| Crystal | Symmetry | System | Method | Remark | Result |
|---|---|---|---|---|---|
| Si2N2O | Cmc21 | F on O's site next to P on Si's site, charge -2 | DFT (r2SCAN) | such values missed their lab check; the frozen core may make Si's shifts 10 to 20% too large | initial-state Si 2p binding-energy shift from the perfect crystal (one atom 2.7 Å from the defect's centre, the lower in value of 2 sorts there) -1.89 eV; initial-state Si 2p binding-energy shift from the perfect crystal (one atom 2.7 Å from the defect's centre, the higher in value of 2 sorts there) -1.40 eV; initial-state Si 2p binding-energy shift from the perfect crystal (one atom 3.0 Å from the defect's centre) -1.62 eV; initial-state Si 2p binding-energy shift from the perfect crystal (one atom 3.1 Å from the defect's centre, the lower in value of 2 sorts there) -2.31 eV; initial-state Si 2p binding-energy shift from the perfect crystal (one atom 3.1 Å from the defect's centre, the higher in value of 2 sorts there) -1.46 eV; initial-state Si 2p binding-energy shift from the perfect crystal (one atom 3.2 Å from the defect's centre) -2.22 eV |
| reaction Ti(N(CH3)2)(NH2)(Cp)* + H* → Ti(NH2)(Cp)* + HN(CH3)2* on N/Ti-terminated TiN(100) | - | - | optB88-vdW//rev-vdW-DF2 | this method puts whole depositions too far uphill | reaction energy (each species adsorbed separately) 0.46 eV |
| monoclinic HfO<sub>2</sub> | P2<sub>1</sub>/c | Ta<sub>i</sub> center, spin magnetic moments of 0 and 1 μB in charge states +1 and 0, respectively | hybrid DFT (HSE06) | - | transition level above valence band (+1/0) 4.63 eV; transition level below conduction band (+1/0) 1.09 eV |
| 4H-SiC | - | Ag<sub>Si</sub> center, hexagonal Si site, spin moment 2 μB in charge state -1 and 1 μB in charge state -2 | DD-r2SCAN | the spin is unsure; from an extrapolated curve; such barriers missed their lab check, and real ones can be far lower | classical capture barrier from the configuration-coordinate curves (electron capture at charge -1) 0.93 eV |
| beta-Ga<sub>2</sub>O<sub>3</sub> | C2/m | Ga<sub>i</sub> center, charge +2, spin 1/2, about Cs symmetry, nucleus: O with 4 Ga at 1.90 to 2.17 Å, 2.93 Å from the atom with the most spin | DD-PBE0 on HSE06 geometries | this charge is never the stable one | isotropic ¹⁷O hyperfine coupling a -77.7 MHz; axial ¹⁷O hyperfine coupling b (A∥ = a + 2b) -10.0 MHz; quadrupole coupling eQVzz/h of ¹⁷O -2.68 MHz; net spin on the atom (in its Voronoi cell) 0.069 electrons |
| amorphous-phase InGaZnO<sub>4</sub> | - | O atom (bonded to 3 Ga; 3.04 Å from the defect) at an O vacancy (charge 0; the missing O was bonded to 1 In, 1 Ga and 1 Zn; nearest metals In at 1.6 Å, Ga at 1.7 Å, Zn at 2.2 Å, Zn at 3.0 Å and Ga at 3.6 Å) | DFT (r2SCAN) | not checked against measurements; a learned potential made the glass; with the core hole its sign may differ | initial-state O 1s binding-energy shift (relative to its element's mean in the defect-free film) 0.76 eV; initial-state O 1s binding-energy shift (relative to the same atom without the defect) 0.03 eV |
| Ge | Fd-3m | shear plane (111), shear direction [11-2], isotropic tension held at 2 GPa, remaining stresses relaxed, with the hydrostatically expanded crystal as the stress and strain reference | HSE06 on r2SCAN geometries | on a coarse k-mesh that may miss the band edges | band gap (at r2SCAN's highest stress) 0.00 eV |
| gas-phase dissociative ionization e⁻ + InEt2 → InEt⁺ + C2H5 + 2 e⁻ | - | - | PBE0-D3(BJ)//ωB97X-D3(BJ) | not checked against measurements | thermochemical threshold energy at 0 K 7.75 eV |
| F at the Σ5 (310)[001] symmetric tilt grain boundary in fcc Rh | - | one solute atom per 0.91 nm² | DFT-PBEsol | the same calculation in r2SCAN missed its lab check | segregation energy from a substitutional site in bulk Rh (negative if bound) (most stable site) -1.56 eV |
| aqueous cleavage of the Zn-O bond of Zn(OH)(H2O)2-OZn(OH)(H2O)2 (a cluster model of an oxide of In, Ga, Zn or Sn, such as IGZO or ITO) by HO2⁻ (keeping its O-O bond) | - | explicit solvation by 3 further H2O, 1 mol dm⁻³ etchant, mechanism in which the metal first coordinates the new ligand | r2SCAN-D4/SMD//B3LYP-D4 | this method missed its lab check; includes the metal's uptake of water; the metal may hold too few waters; forms with a further bridge, which can be much lower, were left out | Gibbs energy of the reactant complex relative to the separated reactants (25 °C) -37.7 kJ/mol; Gibbs energy of the first transition state relative to the separated reactants (Zn-O forms and H transfer, 25 °C) -30.4 kJ/mol; Gibbs energy of the intermediate relative to the separated reactants (with the bond whole and a new group other than water on the metal, 25 °C) -37.5 kJ/mol; Gibbs energy of the second transition state relative to the separated reactants (Zn-O breaks, 25 °C) -14.7 kJ/mol; Gibbs energy of the product complex relative to the separated reactants (25 °C) -26.4 kJ/mol |
| Si<sub>0.5</sub>Ge<sub>0.5</sub>(100) 2×1 with a single H bonded to each dimer atom | - | etch step (*Ge)(*GeH)(*Si)SiH + HF(g) → (*Ge)(*GeH)(*Si)SiF + H2(g) (HF replacing H), Si site, starting bonds (Å): H 1.49, Si 2.36, Ge 2.40, Ge 2.45, cell 1.22 nm² | transition-state theory on HSE06-D3(BJ)//r2SCAN+rVV10 | r2SCAN+rVV10 missed its lab check on barriers; one random arrangement of the alloy | log10 of the rate of crossing the barrier in s⁻¹ (from the gas at 1 Torr, per free site, 25 °C) -16.8; log10 of the rate of crossing the barrier in s⁻¹ (from the gas at 1 Torr, per free site, 250 °C) -8.2; log10 of the rate of crossing the barrier in s⁻¹ (from the gas at 1 Torr, per free site, 600 °C) -3.5; log10 of the rate constant of crossing the barrier in s⁻¹ (from the adsorbed state, 25 °C) -10.6; log10 of the rate constant of crossing the barrier in s⁻¹ (from the adsorbed state, 250 °C) -0.8 |
| Si(110) covered with hydrogen except at the reacting site | - | gain peak (mostly the Ge-H stretch of GeH bonded to two Ge and two Si) in the infrared difference spectrum (after less before, reacting groups only, field normal to the surface, 20 cm-1 line width) of the step GeH3* → GeH* + H2(g) (at two bonded surface atoms (Ge-GeH3 and Ge-H)), cell area 1.3 nm² | r2SCAN+rVV10 | the product may have lower forms | harmonic wavenumber 2035 cm-1 |
| non-crystalline Ga-Zn oxide of metal composition Ga:Zn = 1:1 | - | Zn atom (bonded to 4 O; to 5 O without the defect; 2.17 Å from the defect) at an O vacancy (charge +2; the missing O was bonded to 2 Ga and 1 Zn; nearest metals Ga at 1.9 Å, Ga at 2.0 Å, Zn at 2.2 Å, Zn at 3.1 Å and Ga at 3.2 Å) | DFT (r2SCAN) | not checked against measurements; a learned potential made the glass; without the cell's charged background, about 0.2 eV higher per unit of positive charge; with the core hole its sign may differ | initial-state Zn 1s binding-energy shift (relative to its element's mean in the defect-free film) 0.09 eV; initial-state Zn 1s binding-energy shift (relative to the same atom without the defect) 0.69 eV |
| tetragonal PbTiO3 | P4mm | As on Ti's site | DFT (r2SCAN) | - | Bader charge of the As atom (defect charge +1) 2.81 e; Bader charge of the As atom (defect charge -1) 1.81 e |
| gas-phase reaction GeCl2 → GeCl + Cl | - | - | ωB97M-V//PBE0-D3(BJ) | - | bond dissociation enthalpy at 298 K 395.5 kJ/mol; Gibbs energy of reaction at 298 K and 1 bar 361 kJ/mol; Gibbs energy of reaction at 500 K and 1 bar 337 kJ/mol; Gibbs energy of reaction at 700 K and 1 bar 313 kJ/mol |
| gaseous BCl3 | - | name: boron trichloride | CCSD(T)//ωB97X-D3(BJ) | - | vertical ionization energy 11.77 eV; adiabatic ionization energy 11.54 eV |